Computed values

formula	symmetry	system	method	remark	result
entrance-channel complex of the gas-phase TaF5 + Ga(CH3)3 → Ta(CH3)F4 + Ga(CH3)2F exchange reaction	-	singlet	ωB97X-D3(BJ)	-	d(Ga–F) for the bond formed by the reaction 4.72 Å; Mayer bond order (MBO) of the Ga–F bond created during the reaction 0.00
Pd_2 cluster on the bare buckled-dimer Si(100) surface in its p(2×2) cell	-	unreacted with the surface	r2SCAN+rVV10	this method missed its lab check; an atom lies within the surface	relative energy of the upright or heaped isomer with respect to the flat-lying isomer 0.76 eV
IrSi	Pnma	cleavage on the (100) plane, MnP-type structure, axes b < a < c	r2SCAN	this method missed its lab check; leaves out plastic flow and lattice trapping	Griffith fracture toughness K_Ic (min. over crack front orientations) 1.33 MPa m^0.5; Griffith K_Ic for the toughest crack-front direction 1.41 MPa m^0.5
amorphous Ga-Zn-O with Ga:Zn = 1:1	-	Ga atom (bonded to 5 O; 3.98 Å from the defect) at an O vacancy (charge 0; the missing O was bonded to 1 Ga and 3 Zn; nearest metals Zn at 1.5 Å, Zn at 1.6 Å, Zn at 1.9 Å, Ga at 1.9 Å and Zn at 3.7 Å)	HSE06 on r2SCAN geometries	such values missed their lab check; a learned potential made the glass	gallium-71 quadrupolar coupling C_Q 19.1 MHz
a-InGaZnO4 obtained at a quenching rate of 3 K ps⁻¹	-	Ga atom (bonded to 4 O; 3.19 Å from the defect) at an O vacancy holding one H (charge -1; as H on metal; the missing O was bonded to 1 In, 1 Ga and 1 Zn; nearest metals Ga at 1.6 Å, In at 1.9 Å, Zn at 1.9 Å, Ga at 3.2 Å and In at 3.5 Å)	r2SCAN	not checked against measurements; a learned potential made the glass; metals trap two of the electrons, and in HSE06 such forms are almost never as stable as charge +1; includes a lasting rearrangement of the glass; without the cell's charged background, about 0.2 eV higher per unit of positive charge; with the core hole its sign may differ	initial-state contribution to the Ga 1s binding energy shift from the average over Ga atoms in the defect-free film 0.11 eV; initial-state Ga 1s core-level binding energy shift relative to the same atom in the defect-free structure -0.04 eV
amorphous multicomponent oxide with In, Ga and Zn cations in a mole ratio of 10:1:1	-	In atom (bonded to 5 O at 2.08 to 2.25 Å), defect-free, quenched sample 5	r2SCAN	such values missed their lab check, which had only other elements; a learned potential made the glass	¹¹⁵In quadrupole coupling C_Q (eQV_zz/h) 302 MHz; η_Q 0.27
amorphous Ga-Zn-O with Ga:Zn = 1:2	-	Zn atom (bonded to 5 O; 3.54 Å from the defect) at interstitial H (charge -1; as H on metal; nearest metals Zn at 1.6 Å, Zn at 1.7 Å, Zn at 2.3 Å, Zn at 2.5 Å and Ga at 2.9 Å)	HSE06 on r2SCAN geometries	such values missed their lab check; a learned potential made the glass; usually not the lowest form at this charge	⁶⁷Zn NQCC (C_Q) -22.1 MHz
In_i at the a-SiO2/a-InGaZnO4 interface (model no. 2)	-	3.7 Å into the amorphous SiO2 from interface 2, bonded to 4 O at charge +3, bonded to 1 O at charge +1	HISS	one site in one model; one charge is only metastable; includes a wider rearrangement of the stack; not converged with the cell's size; an unsure charge correction; the same calculation in HSE06 missed its lab check	(+3/+2) charge transition level above the VBM of amorphous InGaZnO4 3.65 eV
amorphous Ga-Zn-O with Ga:Zn = 1:5	-	O vacancy holding one H (charge 0; as H on metal; the missing O was bonded to 4 Zn; nearest metals Zn at 1.9 Å, Zn at 1.9 Å, Zn at 2.2 Å, Zn at 2.7 Å and Zn at 2.9 Å)	HSE06 on r2SCAN geometries	not checked against measurements; a learned potential made the glass; it may ionize in a larger cell; this form is never the stable one in HSE06	RMS field spread σ_B of the whole In, Ga and H EPR hyperfine pattern about its center of gravity 2.7 mT; rms width of the whole ESR spectrum from In, Ga and H hyperfine coupling with the dominant nucleus omitted 2.1 mT; participation ratio P of the spin distribution (~150-atom cell, whole cell = 1) 0.049
zircon-type HfSiO4	-	Si-vacancy pair (Si_Hf–V_Hf), charge -4, C2 symmetry, local vibrational mode: the highest of 3 found about its light atoms, in a phonon gap	r2SCAN	-	fraction of the mode's kinetic energy localized on the defect's Si atom 0.25; mode kinetic energy fraction on the larger contributor of 2 nearby Si atoms 0.15; modal KE fraction (nearby Si, lower value of 2) 0.15; mode kinetic energy fraction on O at 1.59 Å from the defect Si atom (higher value of 2 such neighbors) 0.11; fractional contribution to the mode's kinetic energy from the smaller contributor of 2 oxygen atoms 1.59 Å from the defect's silicon 0.11; mode kinetic energy fraction on O at 1.67 Å from the defect Si atom (higher value of 2 such neighbors) 0.03
HfF4(100) with a single extra HfF4 formula unit	-	reaction Hf* + 4 F* + 2 H(Me2amd)(g) → HfF2(Me2amd)2(g) + 2 HF(g) (Me2amd = N,N'-dimethylacetamidinate) at the added Hf atom (originally bonded to 6 F), 1.52 nm² cell	r2SCAN+rVV10	this method missed its lab check on which materials etch	ΔE_overall per atom removed 2.76 eV
the aqueous equilibrium [Sn(C2H3O2)(OH)3(H2O)2] + C2H4O2 ⇌ [Sn(C2H3O2)2(OH)2(H2O)2] + H2O	-	ligand, in any protonation state: acetate	r2SCAN-D4/SMD//B3LYP-D4 with no outer waters	not checked against measurements, and ωB97M-V/SMD's mean absolute error on binding constants is 9.3 log units	decadic logarithm of K_eq at 25 °C 2.6
amorphous multicomponent oxide with In, Ga and Zn cations in a mole ratio of 2:3:1	-	Zn atom (bonded to 4 O; to 5 O without the defect; 3.60 Å from the defect) at interstitial H (charge -1; as a hydroxyl; nearest metals Ga at 2.3 Å, Ga at 2.4 Å, In at 2.7 Å, In at 2.8 Å and In at 3.0 Å)	LAK on r2SCAN geometries	such values missed their lab check; a learned potential made the glass; metals trap two of the electrons, and in HSE06 such forms are almost never as stable as charge +1; includes a lasting rearrangement of the glass	⁶⁷Zn NQCC (C_Q) 18.7 MHz
amorphous In-Ga-O with In:Ga = 3:1	-	O atom (bonded to 3 In; 2.75 Å from the defect) at an O vacancy (charge 0; the missing O was bonded to 3 In; nearest metals In at 1.6 Å, In at 2.2 Å, In at 2.6 Å, In at 2.8 Å and Ga at 3.0 Å)	LAK on r2SCAN geometries	such values missed their lab check; a learned potential made the glass	¹⁷O NMR quadrupolar coupling parameter C_Q 4.91 MHz
4H-SiC	-	Mg-Si pair (Mg_Si–Si_C), in its lowest form at each charge	HSE06	a charge isn't stable at this strain; not checked against measurements	thermodynamic transition level ε(+3/0) relative to the valence band maximum under -2% biaxial strain in the (001) plane 1.402 eV
Re5 cluster on Pt(111)	-	unreacted with the surface	PBEsol	the same calculation in r2SCAN+rVV10 missed its lab check	relative energy of the upright or heaped isomer with respect to the flat-lying isomer -0.43 eV
the reactant complex of the gas-phase oxidative addition Mo(CH2CHCHCH2)2 + Si2H6 → Mo(CH2CHCHCH2)2(SiH3)2	-	triplet	ωB97X-D3(BJ)	-	ΔS with respect to the free reactants at 298 K and 1 bar -166.2 J/(mol K); length of the extra molybdenum-hydrogen bond connecting the two reaction partners 1.77 Å; Mo-H MBO (additional reactant–reactant bond) 0.51; length of the extra carbon-silicon bond connecting the two reaction partners 2.78 Å; C-Si MBO (additional reactant–reactant bond) 0.18; net charge of the first reactant fragment from Hirshfeld population analysis 0.17 e
wurtzite GaN	P6_3mc	Mg-F pair (Mg_Ga–F_i), charge -1, spin 1/2, about Cs symmetry, nucleus: Ga with 4 N at 1.95 to 1.96 Å, 1.95 Å from the atom with the most spin, mean of 2 alike	DD-PBE0 on HSE06 geometries	-	⁶⁹Ga quadrupole coupling constant 18.3 MHz; site spin magnetisation (Voronoi-cell integration) -0.006 electrons
m-HfO2	-	S-Cu pair (S_O–Cu_i), charge 0, spin 1/2, on the O site with 3 Hf at a mean 2.08 Å, about C1 symmetry, nucleus: Hf with 7 O at 2.08 to 2.28 Å and 1 Cu at 2.65 Å, 2.65 Å from the atom with the most spin	r2SCAN on HSE06 geometries	hardly checked against measurements for such a metal; this charge is never the stable one; the orbital term is left out, and may be large; the isotropic part lacks core polarization	isotropic component of the ¹⁷⁷Hf hyperfine tensor 30.9 MHz; ¹⁷⁷Hf anisotropic hyperfine parameter b (A∥ = a + 2b) 8.03 MHz
interstitial O in the Σ9 (221)[1-10] symmetric tilt GB of CsCl-structure NiAl	-	one solute atom per 0.74 nm²	PBEsol	not checked against measurements; the cut leaves faces that lie above the crystal's plain ones	effect of solute on work of separation, per solute atom, Rice-Wang (positive = cohesion-enhancing, negative = embrittling), ground-state solute site on either fracture surface -1.18 eV
Ni2Al3	P-3m1	interstitial He, most stable site, He next to 8 Al and 6 Ni	r2SCAN	-	QTAIM atomic charge q(He) -0.14 e; QTAIM atomic basin volume of He 5.1 Å³
amorphous multicomponent oxide with In, Ga and Zn cations in a mole ratio of 2:1:1	-	Zn atom (bonded to 3 O; to 4 O without the defect; 2.38 Å from the defect) at an O vacancy (charge 0; the missing O was bonded to 1 In, 2 Ga and 1 Zn; nearest metals Ga at 1.6 Å, Ga at 1.6 Å, In at 2.2 Å, Zn at 2.4 Å and In at 3.7 Å)	HSE06 on r2SCAN geometries	such values missed their lab check; a learned potential made the glass	⁶⁷Zn NQCC (C_Q) 52.3 MHz
F-43m ZnTe host with chlorine incorporated at 1.56% of the tellurium lattice positions (2.8×10²⁰ cm⁻³)	-	periodic array of neutral dopants, at the undoped r2SCAN+rVV10 lattice	r2SCAN	not checked against measurements	spin-orbit-induced change in the band-filling energy E_F − E_c of the undoped host at equivalent rigid-band electron doping -0.003 eV
theta-Al2O3	-	vacancy-vacancy pair (V_O–V_O), charge +1, spin 1/2, on the O site with 3 Al at a mean 1.83 Å and the O site with 3 Al at a mean 1.79 Å, about C1 symmetry, nucleus: O with 4 Al at 1.84 to 1.99 Å, 4.19 Å from the atom with the most spin	HSE06	this charge is never the stable one	¹⁷O A_iso -29.3 MHz; ¹⁷O dipolar hyperfine coupling T (A∥ = a_iso + 2T) -3.61 MHz; C_Q(¹⁷O) -1.77 MHz; quadrupolar asymmetry parameter η_Q 0.70; site spin magnetisation (Voronoi-cell integration) 0.029 electrons; net s-electron spin within the atom's projector augmented-wave sphere 0.003 electrons